[r²SCAN] Ba8Ta9O27 (space group P4/mmm), (101) surface: surface energy per unit area = 1.27 J/m²
[r²SCAN+rVV10] scandium sesquitelluride (space group P2₁/m, no. 11): ΔEf = -1.43 eV/atom
[r²SCAN+rVV10] InSnTe (space group R3̄m, no. 166): mass per unit volume = 5.56 g/cc, energy relative to competing phases = 16 meV per atom, cohesive energy = 3.12 eV/atom
[r²SCAN+rVV10] SrZr₂VN₅ (space group P2₁/c, no. 14): ΔEf = -1.63 eV/atom
[r²SCAN+U] ZnMnO2 (space group I-42d): volume = 12.5 Å3/atom
[HSE] KMoO₂ (space group R3̄m, no. 166): volume = 13.4 Å3/atom
[r²SCAN] CrVOI₂ (space group P4₂/mmc, no. 131): ΔEf = -1.14 eV/atom
[r²SCAN] Ga₂HfO₅ (space group P2/m, no. 10): net magnetization = 0.00 μB per atom